CaPbSn2O6 (P4/mmm)
functional: r2SCAN
a: 4.051 Å
c-axis lattice parameter: 8.106 Å
calculated density: 7.249 g cm⁻³
average nearest-neighbor distance ⟨dNN⟩: 2.185 Å